{"formula": "Ni/Al(111) (single adatom, B step, triangular microfacet)", "xc": "transition-state theory on PBEsol with r²SCAN+rVV10's prefactor", "remark": "the same calculation in r2SCAN+rVV10 missed its lab check on barriers; the adatom is metastable, as it's lower once it enters or rearranges the surface", "hopping rate per path along the step edge, at its foot, at 25 °C [s⁻¹]": 1900, "hopping rate per path along the step edge, at its foot, at 100 °C [s⁻¹]": 140000, "hopping rate per path along the step edge, at its foot, at 250 °C [s⁻¹]": 1.9e+07, "hopping rate per path along the step edge, at its foot, at 400 °C [s⁻¹]": 2.9e+08}
{"formula": "bare GaN(10-10)", "case": "ordered monolayer of the carboxylic acid C11H5F17O2 (R-COOH → RCOO* + H*, R = 1H,1H,2H,2H-perfluorodecyl, H* on a surface anion), 3.04 molecules per nm², 1 per cell", "xc": "rev-vdW-DF2", "remark": "not checked against measurements", "per-molecule reaction energy ΔE_r (from the uncoated surface and gaseous reactant, ΔE_r < 0 favorable) [eV]": -4.19, "reaction energy per unit area relative to the uncoated surface and gas-phase molecules (negative = favorable) [eV/nm²]": -12.7}
{"formula": "W_Ni substitutional defect at the NiAl(110)/Ru(0001) coincidence-lattice interface", "case": "on the Ni site 1.3 Å from the interface, 1 solute atom per 0.93 nm², 8:15 surface cell match, 30° rotation, Ru strained by -0.2% and -2.2%", "xc": "r²SCAN", "remark": "not checked against measurements; an idealized interface, with no sites tried inside the Ru", "E_seg vs. substitutional solute in bulk NiAl (E_seg < 0: segregation favored) [eV]": -0.79}
{"formula": "isolated slab with 12 metal-atom layers built from bulk antipolar Pbca Hf0.5Zr0.5O2 in the (011) orientation", "case": "pristine surface, alternating planes of hafnium and zirconium, indexed using lattice parameters 10.0, 5.2 and 5.1 Å", "xc": "r²SCAN+rVV10", "remark": "not checked against measurements", "effective coordination number in cation layer 7, counted from the surface with the higher vacuum level": 6.9, "effective coordination number in cation layer 8, counted from the surface with the higher vacuum level": 6.8, "effective coordination number in cation layer 9, counted from the surface with the higher vacuum level": 6.8, "effective coordination number in cation layer 10, counted from the surface with the higher vacuum level": 6.8, "effective coordination number in cation layer 11, counted from the surface with the higher vacuum level": 6.3, "effective coordination number in cation layer 12, counted from the surface with the higher vacuum level": 4.7}
{"formula": "NHN/Ir(100)", "xc": "r²SCAN+rVV10//rev-vdW-DF2", "remark": "the same calculation in rev-vdW-DF2 missed its lab check", "E_form using NH3 gas and H2 gas as references [eV]": 0.84}
{"formula": "a free-standing (100) film of 6 cation layers cut from cubic (fluorite, Fm-3m) CeO2", "case": "with 1 × (O replaced by NH) on each face per 29 Å² cell", "xc": "r²SCAN+rVV10", "remark": "not checked against measurements; sensitive to the arrangement of H; the k-mesh can miss a band edge", "ionisation energy (mean of both faces) [eV]": 5.71, "mean electron affinity of the two faces [eV]": 4.62, "calculated band gap (counting any surface states) [eV]": 1.09}
{"formula": "Pca2₁ Hf0.5Zr0.5O2:C (1.56% anion-site substitution, 1.56% of O sites vacant for charge compensation)", "case": "zero stress, single Hf16Zr16CO62 SQS, homogeneous polarization switching via the tetragonal phase", "xc": "PBEsol", "remark": "the same calculation in r2SCAN+rVV10 missed its lab check; real films switch at far lower fields", "intrinsic coercive field from the maximum slope of the switching path, forward [MV/cm]": 10.0, "intrinsic coercive field from max. dE/dP along the path, backward switching [MV/cm]": 8.6}
{"formula": "reaction Ni(dmap)2(g) + 3 SiH2Cl2(g) → NiSi2(s) + CH3N(CH3)CH2C(CH3)O(g) + CH3CHCH2(g) + CH3NCH2(g) + SiCl2(g) + H2(g) + 4 HCl(g) + H2O(g)", "case": "dmap: 1-dimethylamino-2-propoxide", "xc": "optB88-vdW//rev-vdW-DF2", "remark": "this method missed its lab check, putting depositions too far uphill", "reaction energy from total electronic energies [eV]": 5.20, "reaction free energy at 200 °C with each gas at 1 bar [eV]": 0.14, "reaction free energy at 300 °C with each gas at 1 bar [eV]": -0.81, "reaction free energy at 400 °C with each gas at 1 bar [eV]": -1.77}
{"formula": "reaction MoCp(CO)2(NO)* → MoCp(CO)2* + NO* on Mo(321) precovered with 1.8 (Cp) per nm²", "case": "simulation cell of 1.67 nm² in the surface plane", "xc": "harmonic transition-state theory on optB88-vdW//rev-vdW-DF2", "remark": "the same calculation in rev-vdW-DF2 missed its lab check on clean surfaces' barriers; the saddle has no imaginary mode on a rigid slab; may be too fast, as any rise to the separated fragments isn't counted", "base-10 logarithm of the reaction probability per incident gas molecule at 300 °C, if not blocked by the layer": 0.0}
{"formula": "one Si atom on free-standing graphene with a divacancy rebuilt as three pentagons and three heptagons", "xc": "transition-state theory on rev-vdW-DF2 on r²SCAN+rVV10 geometries", "remark": "not checked against measurements; bonds of the sheet break open; rough, by a factor of ten or more; no tunnelling", "decimal logarithm of the 25 °C crossing rate in s⁻¹ over the through-sheet barrier from the as-landed state": -40.9, "decimal logarithm of the 400 °C crossing rate in s⁻¹ over the through-sheet barrier from the as-landed state": -11.2}
{"formula": "P-doped silica glass (PSG, atomic P/Si = 1/8, Si32P4O74 supercell)", "case": "reaction P-O + CH3OH → P-OCH3 + H-O of one molecule with one P-O bond, reactant state with the molecule adjacent to one representative 1.56 Å bond, target P linked to 4 O, leaving-group O linked to 1 P and 1 Si at 124° to that bond", "xc": "r²SCAN+rVV10", "remark": "the glass is a bond-switching model", "distance between the attacked P and the leaving O [Å]": 1.55, "separation between the P under attack and the incoming molecule's O [Å]": 3.46, "O–H distance (O from the molecule, H the transferred atom) [Å]": 0.97, "leaving O–transferred H separation [Å]": 3.57}
{"formula": "Ge4SeS3", "sg": "P-1", "case": "N on Se's site, an ordered alloy, with the pure elements as reservoirs", "xc": "r²SCAN+rVV10 with HSE06 band edges", "remark": "not checked against measurements", "defect formation energy E^f for a mid-gap Fermi level [eV]": 1.20, "thermodynamically stable charge state at E_F = E_VBM + E_g/2 [e]": -1}
{"formula": "SiH3CH3* → SiH2CH3* + H* step on Ni-terminated δ-Ni2Si(100), indexed with b < a < c, at an Cl precoverage of 5.7 nm⁻²", "case": "simulation cell of 1.05 nm² in the surface plane", "xc": "optB88-vdW//rev-vdW-DF2", "remark": "the same calculation in rev-vdW-DF2 missed its lab check on clean surfaces' barriers; the layer rearranges into a higher form than its reference, and a lower one may exist; the saddle is mainly another motion than the bond's breaking", "E_a of the reverse step, with the products adsorbed apart as the reference [eV]": 0.56}
{"formula": "zincblende ZnS", "case": "S antisite on the Zn site, total magnetic moment 0 μB for q = 0 and 1 μB for q = -1", "xc": "r²SCAN", "remark": "a lower electronic state was found; such values missed their lab check", "lattice relaxation energy in charge state 0, starting from the relaxed structure of charge state -1 [eV]": 0.81, "lattice relaxation energy in charge state -1, starting from the relaxed structure of charge state 0 [eV]": 1.28}
{"formula": "reaction Al(CH3CH(CH2)CH3)2(acac)* → Al(CH3CH(CH2)CH3)(acac)* + CH3CH(CH2)CH3* on Al-terminated NiAl(100)", "case": "acac: acetylacetonate", "xc": "r²SCAN+rVV10//rev-vdW-DF2", "remark": "the same calculation in rev-vdW-DF2 missed its lab check", "forward activation barrier from the adsorbed reactant [eV]": 0.42, "apparent activation energy relative to the gas-phase reactant [eV]": -3.34}
{"formula": "Li/In co-substituted wurtzite ZnO with cation-site fractions of 25% Li and 25% In", "case": "σ = 0, Zn24Li12In12O48 SQS (one configuration), lowest path found for P reversal of 48 f.u., no constraint on the path", "xc": "r²SCAN", "remark": "not checked against measurements", "barrier height for polarization switching [meV per formula unit]": 24.1}
{"formula": "gas-phase proton-transfer reaction TaBr3F2 + HF → TaBr2F3 + HBr", "xc": "CCSD(T)//ωB97X-D3(BJ)", "remark": "the same calculation in ωB97M-V missed its lab check on transition metals' reaction enthalpies", "enthalpy of reaction at 298 K [kJ/mol]": -26.1}
{"formula": "Sb2Te3", "case": "Te primary knock-on atom (PKA), Bi2Te3-type, 6 Sb nearest neighbours, 140 atoms, 0 K, lattice fixed at r2SCAN+rVV10, PKA launched about 3° off [10-10], 36° away from a bonded neighbour, passing 1.9 Å from the Sb atom lying 2.6 Å ahead, one run with an 10.9 eV PKA", "xc": "r²SCAN molecular dynamics", "primary knock-on atom (PKA) kinetic energy E_k at a simulation time of 883.09 fs [eV]": 0.28}
{"formula": "RuAl", "sg": "Pm-3m", "case": "solute Nb atoms, element-rich limits at μ_i = μ_i(pure element) or where a vacancy formation energy reaches zero, other compounds neglected", "xc": "r²SCAN", "remark": "this method missed its lab check; this route is in doubt", "equilibrium activation energy for diffusion by the Ru vacancy mechanism, relative to its most stable site (Ru-rich limit) [eV]": 6.10, "equilibrium activation energy for diffusion by the Al vacancy mechanism, relative to its most stable site (Ru-rich limit) [eV]": 6.25, "equilibrium activation energy for diffusion by the Ru vacancy mechanism, relative to its most stable site (Al-rich limit) [eV]": 2.45, "equilibrium activation energy for diffusion by the Al vacancy mechanism, relative to its most stable site (Al-rich limit) [eV]": 8.30}
{"formula": "zinc-blende InP", "sg": "F-43m", "case": "In on P's site, charge +2, spin 1, about C3v symmetry, nucleus: P with 4 In at 2.55 to 2.56 Å, 8.15 Å from the atom with the most spin, mean of 3 alike", "xc": "DD-PBE0 on HSE06 geometries", "remark": "the ground state is unsure; the isotropic part lacks core polarization", "³¹P isotropic hyperfine interaction a_iso [MHz]": 7.06, "³¹P dipolar HFC A_dip (A∥ = A_iso + 2A_dip) [MHz]": 2.26}
{"formula": "the gas-phase dissociative ionization e⁻ + AlMe2(StBu) → AlMe(StBu)⁺ + CH3 + 2 e⁻", "xc": "CCSD(T)//ωB97X-D3(BJ)", "remark": "not checked against measurements", "minimum energy thermochemically required for the reaction at 0 K [eV]": 9.54}
{"formula": "C diffusion along the Mo(110)/Ru(0001) coincidence interface", "case": "15:16 coincidence cell, rotation angle 24.7°, Ru strained by 3% and 0.9%", "xc": "RPBE", "remark": "the same calculation in r2SCAN missed its lab check; an idealized interface", "segregation energy referenced to the solute's lowest-energy site in bulk Mo (negative values favor segregation) [eV]": -1.07}
{"formula": "unpassivated In0.5Ga0.5As(110) surface", "case": "etch step (*As)(*Br)GaBr2 → the surface without it + GaBr3(g) (GaBr3 leaving; once the site has reacted with 3 Br2), periodic slab with a lateral area of 1.46 nm²", "xc": "r²SCAN+rVV10", "remark": "the alloy is an ordered stand-in", "Δμ_⊥ per cell (outward positive, post-step minus pre-step surface, any gas product gone) [e Å]": 0.36}
{"formula": "monoclinic HfO2", "sg": "P21/c", "case": "W on Hf's site next to a vacancy of O, charge +1, spin 1/2, on the O site with 4 Hf at a mean 2.20 Å, about C1 symmetry, nucleus: Hf with 6 O at 2.03 to 2.25 Å, 3.38 Å from the atom with the most spin", "xc": "PBEsol on HSE06 geometries", "remark": "hardly checked against measurements for such a metal; the isotropic part lacks core polarization", "A_iso(¹⁷⁷Hf) [MHz]": -5.73, "¹⁷⁷Hf anisotropic hyperfine parameter b (A∥ = a + 2b) [MHz]": -0.84}